DFT results

Compound, Case, Theory, Remark, Open-circuit longitudinal sound velocity along the c axis [km s⁻¹]
wurtzite-type ZnO with sodium substituted on 8.33% and yttrium on 8.33% of the cation sites, "relaxed lattice parameters and positions (zero stress), one Zn₄₀Na₄Y₄O₄₈ SQS, no configurational averaging", DFT-r2SCAN, not checked against measurements, 5.83